Calculated properties

With rev-vdW-DF2, we obtain for an ordered monolayer of the phosphonic acid C18H39O3P (R-PO(OH)2 → RPO3* + H2, R = octadecyl) on clean Ag(111) single-crystal surface (Γ = 4.63 molecules nm⁻², 1/cell) a number of gauche dihedrals in the tail chains of 0 per cell, an average number of bonds anchoring the adsorbate to the surface of 7 per molecule and an average O–Ag bond length (molecule–surface) of 2.40 Å. Calculations on an ordered monolayer of the carboxylic acid C11H5F17O2 (R-COOH → RCOO* + ½ H2, R = 1H,1H,2H,2H-perfluorodecyl) on clean W(110) single-crystal surface (Γ = 2.36 molecules nm⁻², 1/cell) with rev-vdW-DF2 (remark: a carboxylate has bent over, and binds through its carbon too) yield a number of gauche dihedrals in the tail chains of 0 per cell, an average number of bonds anchoring the adsorbate to the surface of 6 per molecule and an average C–W bond length (molecule–surface) of 2.46 Å. With rev-vdW-DF2, we obtain for an ordered monolayer of the phosphonic acid C12H24F3O3P (R-PO(OH)2 → RPO3H* + ½ H2, R = 12,12,12-trifluorododecyl) on bare Rh(111) (3.22 molecules per nm², 1 per cell) a number of gauche dihedrals in the tail chains of 0 per cell, an average number of bonds anchoring the adsorbate to the surface of 2 per molecule and an average O–Rh bond length (molecule–surface) of 2.12 Å. With rev-vdW-DF2, we obtain for an ordered monolayer of the amine C4H11N (R-NH2 → RNH2*, R = butyl) on bare β-Ga2O3(010) (Γ = 1.46 molecules nm⁻², 1/cell) a number of gauche dihedrals in the tail chains of 1 per cell, an average number of bonds anchoring the adsorbate to the surface of 1 per molecule and a N_ads–Ga_surf bond distance of 2.01 Å. Calculations on an ordered monolayer of the thiol C11H22S (R-SH → RS* + H*, R = undec-10-enyl, H* on a surface anion) on bare rutile TiO2(110) (2.61 molecules per nm², 1 per cell) with rev-vdW-DF2 (remark: sensitive to the slab's thickness; protons moved, so the layer isn't quite the equation's product) yield a number of gauche dihedrals in the tail chains of 0 per cell, an average number of bonds anchoring the adsorbate to the surface of 1 per molecule and a S_ads–Ti_surf bond distance of 2.69 Å. Calculations on an ordered monolayer of the sulfonic acid C8H18O3S (R-SO3H → RSO3* + ½ H2, R = octyl) on clean Al(111) single-crystal surface (Γ = 4.15 molecules nm⁻², 2/cell) with rev-vdW-DF2 yield a number of gauche dihedrals in the tail chains of 0 per cell, an average number of bonds anchoring the adsorbate to the surface of 2 per molecule and an average O–Al bond length (molecule–surface) of 1.95 Å. With rev-vdW-DF2, we obtain for an ordered monolayer of the phosphonic acid C11H26NO3P (R-PO(OH)2 → RPO3H* + ½ H2, R = 11-aminoundecyl) on clean Ta(110) single-crystal surface (Γ = 3.72 molecules nm⁻², 2/cell) a number of gauche dihedrals in the tail chains of 0 per cell, an average number of bonds anchoring the adsorbate to the surface of 3 per molecule and an average O–Ta bond length (molecule–surface) of 2.23 Å. Calculations on an ordered monolayer of the thiol C11H25NS (R-SH → RS* + H*, R = 11-aminoundecyl, H* on a surface anion) on clean GaN(10-10) surface (Γ = 2.43 molecules nm⁻², 2/cell) with rev-vdW-DF2 yield a number of gauche dihedrals in the tail chains of 0 per cell, an average number of bonds anchoring the adsorbate to the surface of 1.5 per molecule and an average S–Ga bond length (molecule–surface) of 2.42 Å. Calculations on an ordered monolayer of the alcohol C4H10O (R-OH → RO* + ½ H2, R = butyl) on clean Au(111) single-crystal surface (Γ = 4.58 molecules nm⁻², 1/cell) with rev-vdW-DF2 (remark: without the herringbone reconstruction) yield a number of gauche dihedrals in the tail chains of 0 per cell, an average number of bonds anchoring the adsorbate to the surface of 2 per molecule and an average O–Au bond length (molecule–surface) of 2.27 Å. Calculations on an ordered monolayer of the phosphonic acid C18H39O3P (R-PO(OH)2 → RPO3* + H2, R = octadecyl) on bare Ni(111) (3.21 molecules per nm², 1 per cell) with rev-vdW-DF2 yield a number of gauche dihedrals in the tail chains of 0 per cell, an average number of bonds anchoring the adsorbate to the surface of 4 per molecule and an average O–Ni bond length (molecule–surface) of 1.99 Å. With rev-vdW-DF2, we obtain for an ordered monolayer of the phosphonic acid C12H27O3P (R-PO(OH)2 → RPO3H* + ½ H2, R = dodecyl) on bare CoSi2(111), ending in a Si-Co-Si trilayer (Γ = 3.28 molecules nm⁻², 2/cell) a number of gauche dihedrals in the tail chains of 0 per cell, an average number of bonds anchoring the adsorbate to the surface of 1.5 per molecule and an average O–Si bond length (molecule–surface) of 1.74 Å. Calculations on an ordered monolayer of the alcohol C10H5F17O (R-OH → RO* + H*, R = 1H,1H,2H,2H-perfluorodecyl, H* on a surface anion) on clean MgO(100) surface (Γ = 3.25 molecules nm⁻², 2/cell) with rev-vdW-DF2 (remark: protons moved, so the layer isn't quite the equation's product) yield a number of gauche dihedrals in the tail chains of 1 per cell, an average number of bonds anchoring the adsorbate to the surface of 1 per molecule and an average O–Mg bond length (molecule–surface) of 2.09 Å. Calculations on an ordered monolayer of the phosphonic acid C8H19O3P (R-PO(OH)2 → RPO3H* + ½ H2, R = octyl) on clean Ti(0001) single-crystal surface (Γ = 3.85 molecules nm⁻², 2/cell) with rev-vdW-DF2 (remark: r2SCAN+rVV10's magnetism here may be an artefact; a packing with broken molecules is lower, so the layer may not last; without spin, though the layer may be magnetic) yield a number of gauche dihedrals in the tail chains of 0 per cell, an average number of bonds anchoring the adsorbate to the surface of 4 per molecule and an average O–Ti bond length (molecule–surface) of 2.19 Å. With rev-vdW-DF2, we obtain for an ordered monolayer of the alkyne C6H10 (R-C≡CH → RCC* + ½ H2, R = butyl) on clean Pt(111) single-crystal surface (Γ = 5 molecules nm⁻², 1/cell) a number of gauche dihedrals in the tail chains of 0 per cell, an average number of bonds anchoring the adsorbate to the surface of 5 per molecule and an average C–Pt bond length (molecule–surface) of 2.08 Å. Calculations on an ordered monolayer of the carboxylic acid C13H26O2 (R-COOH → RCOO* + ½ H2, R = dodecyl) on bare TiC(100) (4.29 molecules per nm², 2 per cell) with rev-vdW-DF2 yield a number of gauche dihedrals in the tail chains of 0 per cell, an average number of bonds anchoring the adsorbate to the surface of 2 per molecule and an average O–Ti bond length (molecule–surface) of 2.06 Å.